Crystal & Symmetry & Method & DOS effective mass m_d* of the conduction band [m_e] & Effective density of states in the conduction band at room temperature [cm⁻³] & Spacing of the two lowest CBs [eV] & Hole effective mass m_p* [m_e] & Density of states effective mass of holes [m_e] & Effective DOS N_v (T = 300 K) [cm⁻³] \\
\hline
K₄MgU₃N₈ & R3̄m & r²SCAN & 2.5 & 1e+20 & 0.32 & 5.2 & 13 & 1.1e+21 \\